{"formula": "MoO(NH)(OH)Cl2* decomposition to Mo(NH)(OH)Cl2* + O* over Mo/N-terminated β-Mo2N(001)", "xc": "harmonic transition-state theory on r2SCAN+rVV10//rev-vdW-DF2", "remark": "the same calculation in rev-vdW-DF2 missed its lab check on barriers; the program warned about an electronic state", "log10 of the reverse rate coefficient in s⁻¹ per surface site at 300 °C, for unit coverages of the reacting species": -0.3}
{"formula": "dissociation of adsorbed SiF2I2 into SiFI2* and F* on Si-terminated t-MoSi2(112) (tetragonal)", "xc": "harmonic transition-state theory on RPBE//rev-vdW-DF2", "log10 of the reverse rate coefficient in s⁻¹ per surface site at 300 °C, for unit coverages of the reacting species": -6.5, "log10 γ at 300 °C, γ = reaction probability per gas-surface collision": -16.4}
{"formula": "elementary step TiI4* + AlH3* → AlH3I* + TiI3* on the Al-terminated (110) surface of γ-TiAl", "xc": "harmonic transition-state theory on optB88-vdW//rev-vdW-DF2", "remark": "the same calculation in rev-vdW-DF2 missed its lab check on barriers; a bond is so stretched that an adsorbate may be little more than its pieces; only an estimate, as no saddle converged; further bonds break past the saddle", "log10 of the reverse rate coefficient in s⁻¹ per surface site at 300 °C, for unit coverages of the reacting species": -3.7}
{"formula": "step BH3* + F* → BH2* + HF* on Mo(110) with a preadsorbed F coverage of 7.1 nm⁻²", "case": "1.12 nm² surface supercell", "xc": "harmonic transition-state theory on RPBE//rev-vdW-DF2", "remark": "the layer rearranges into a higher form than its reference, and a lower one may exist; an adsorbed state may be short-lived", "log10 of the reverse rate coefficient in s⁻¹ per surface site at 300 °C, for unit coverages of the reacting species": 12.0}
{"formula": "reaction Sc(Me-amd)* → Sc(CH3NC(CH3)NCH2)* + H* on Sc/Si-terminated ScSi(010) (axes c < a < b)", "case": "Me-amd: N,N'-dimethylacetamidinate", "xc": "harmonic transition-state theory on r2SCAN+rVV10//rev-vdW-DF2", "remark": "the same calculation in rev-vdW-DF2 missed its lab check on barriers; the barrier may be too low, as DFT didn't follow the whole path", "log10 of the reverse rate coefficient in s⁻¹ per surface site at 300 °C, for unit coverages of the reacting species": 4.4}
{"formula": "elementary step SiClN(C(CH3)(NCH3))(CH3)* → SiCl* + Me-amd* over Si-terminated RhSi(011) (structure type MnP, b < a < c setting)", "case": "Me-amd: N,N'-dimethylacetamidinate", "xc": "harmonic transition-state theory on optB88-vdW//rev-vdW-DF2", "remark": "the same calculation in rev-vdW-DF2 missed its lab check on barriers; a lower minimum than the products' lies just after the saddle", "log10 of the reverse rate coefficient in s⁻¹ per surface site at 300 °C, for unit coverages of the reacting species": 10.4}
{"formula": "reaction Sc(cyclo[CCHCHCHCH])* → Sc* + cyclo[CCHCHCHCH]* on Al/Sc-terminated Al3Sc(111) precovered with 13.8 Al per nm²", "case": "1.16 nm² surface supercell", "xc": "harmonic transition-state theory on rev-vdW-DF2", "remark": "this method missed its lab check on clean surfaces' barriers; DFT didn't follow the whole path", "log10 of the reverse rate coefficient in s⁻¹ per surface site at 300 °C, for unit coverages of the reacting species": 9.4}
{"formula": "NH3(a) + O(a) → NH2(a) + OH(a) on CoSi2(111) (Si-terminated)", "xc": "harmonic transition-state theory on r2SCAN+rVV10//rev-vdW-DF2", "remark": "the same calculation in rev-vdW-DF2 missed its lab check on barriers", "log10 of the reverse rate coefficient in s⁻¹ per surface site at 300 °C, for unit coverages of the reacting species": 6.8}